First-principles data

With optB86b-vdW, we obtain for a neutral Sc vacancy in ScTaCr4 (F-43m) (24-atom cell, from the pure elements) (remark: doubtful: it includes the strain energy of another functional's geometry) a ΔEf of 5.00 eV.
With r2SCAN+D3(BJ), we obtain for MoW₂O₈ (Amm2, no. 38) a mean density of states in a window of roughly ±0.4 eV centred on EF of 0.275 states/eV per atom.
With HSEsol, we obtain for an In dopant on a Mo site (In_{Mo}) (next to 1 S, 2 Se and 3 Te) in Mo₃S₂SeTe₃ (Cm, no. 8) (1 of 15 replaced) a total spin magnetic moment of the cell of 3 Bohr magnetons and a maximum atom-resolved spin moment of 0.457 Bohr magnetons.
With HISS+SOC, we obtain for BaAgSbSe₃ (P2₁/m, no. 11) a calculated minimum direct band gap of 1.589 eV.
Calculations on the (100) surface of Cd₃Zn₂S₂Te₃ (Imm2, no. 44) (film 6.4 angstroms in thickness) with LDA yield a CBM depth below vacuum of 4.28 eV.
Calculations on a B dopant on a N site (B_{N}) (next to 3 Nb and 3 Zr) in HfZrNb₂N₄ (P-6m2, no. 187) (1 of 16 replaced) with BEEF-vdW yield a mean density of states in a window of roughly ±0.4 eV centred on EF of 0.383 states/eV per atom.
Calculations on the (010) surface of Ni₇In₃ (C2/m, no. 12) (film 7.6 angstroms in thickness) with r²SCAN yield an average nearest-neighbour interatomic distance of 2.483 Å, a vertical distance between the film's topmost and bottommost nuclei of 6.297 Å and a closest atom–atom distance of 2.415 Å.
With GGA-PBEsol, we obtain for the (100) surface of YRuZn₂ (I4/mmm, no. 139) (film 8.0 angstroms in thickness) a mean density of states in a window of roughly ±0.2 eV centred on EF of 0.700 states/eV per atom.
Calculations on a Cl dopant on a Te site (Cl_{Te}) in Ga₂S₂Te (I4₁md, no. 109) (1 of 6 replaced) with GGA-PBEsol (remark: doubtful) yield a total spin magnetic moment of the cell of 0.110 Bohr magnetons and a maximum atom-resolved spin moment of 0.014 Bohr magnetons.
Calculations on Cr8BC3 (P422) with r²SCAN yield a density of 7.178 g/cm^3, an average nearest-neighbour interatomic distance of 2.123 Å, a unit-cell edge length a of 4.955 Å, a unit-cell parameter c of 4.361 Å, a mean separation ⟨d⟩ between boron and its 10 closest neighbors of 2.165 Å and a mean separation ⟨d⟩ between carbon and its 10 closest neighbors of 2.141 Å.
Calculations on the (010) surface of LaCoN₃ (C2/m, no. 12) (film 6.0 angstroms in thickness) with HISS yield a calculated E_gap of 1.13 eV.
With r2SCAN+rVV10, we obtain for Rb₂LiCrBr₆ (P-3m1, no. 164) (remark: doubtful) a me* of 1.38 m0.
Calculations on Rb₂GeBr₂I₂ (I4/mmm, no. 139) with PET-OMat-S+D3(BJ) (machine-learned potential) (remark: without LO-TO splitting) yield a maximum zone-center phonon frequency (no LO-TO splitting) of 95 cm-1.
With vdW-DF-cx, we obtain for a Sb dopant on a Si site (Sb_{Si}) in La₂Cr₂CSi₂ (I4/mmm, no. 139) (dopant: Sb, 10%) a mean density of states in a window of roughly ±0.4 eV centred on EF of 0.891 states/eV per atom.
With LDA, we obtain for a neutral P-on-Al antisite (site 1 of 2) in InAl2BP4 (R3m) (32-atom cell) a calculated gap between the highest occupied and lowest unoccupied levels of 0.000 eV.
Calculations on SrB2C2 (I4/mcm) with r2SCAN+rVV10 yield a calculated E_gap of 0.54 eV.